First-principles data

With DFT (PBEsol), we obtain for CdHg2Se2Te in Imm2 a G$_{VRH}$ of 14.28 GPa, a Hill Young's modulus E$_H$ of 38.97 GPa, a Poisson's ratio ν$_H$ in the Hill approximation of 0.364, a polycrystalline P-wave velocity of 3.034 km/s, a transverse acoustic velocity v$_T$ in polycrystalline form of 1.403 km/s and a Debye temperature (elastic) of 150.6 K. Calculations on ordered BeZn$_{1.5}$Cd$_{0.5}$Se$_2$Te in #1 with DFT (LDA) (remark: doubtful: it includes the strain energy of another functional's geometry) yield a formation energy per atom of -0.54 eV/atom. Calculations on LaYFe$_2$Ge$_2$Si$_4$ in #38 with SevenNet-l3i5 (machine-learned potential) yield a G$_{VRH}$ of 33.56 GPa, a Hill Young's modulus E$_H$ of 91.72 GPa, a Poisson's ratio ν$_H$ in the Hill approximation of 0.366, a polycrystalline P-wave velocity of 5.235 km/s, a transverse acoustic velocity v$_T$ in polycrystalline form of 2.403 km/s and a Debye temperature (elastic) of 313.2 K. With DFT (PBEsol), we obtain for TiNbO$_4$ in #119 ([001] axis strained by +2%, remaining dimensions unchanged) (remark: without LO-TO splitting) a top zone-centre optical mode of 595 cm-1. With PBEsol+U, we obtain for ordered Cs$_{0.5}$Rb$_{0.5}$CuBr$_{0.5}$Cl$_{1.5}$ in #8 (remark: doubtful) a reciprocal of the direction-averaged inverse hole effective mass of 3.116 mₑ. Calculations on Ni$_3$InSn$_2$ in #191 (under biaxial strain of -1.5% in the (0001) plane) with WC yield a density of states within about 0.2 eV of the Fermi energy of 0.386 states/eV per atom. Calculations on Na2MgBrClI2 in Immm with hybrid DFT (HSE06) yield a theoretical energy band gap of 4.28 eV. With DFT (PBEsol), we obtain for Rb$_6$H$_4$IBr in #12 a Debye temperature (elastic) of 155.9 K.